Crystal & Space group & Method & Density [g/cc] & Energy above the convex hull of competing phases [meV/atom] & Crystal binding energy relative to isolated atoms [eV atom⁻¹] \\
\hline
monoclinic La1 O1 Se1 Tl1 & P2$_1$/m, monoclinic & r²SCAN & 7.11 & 32 & 5.11 \\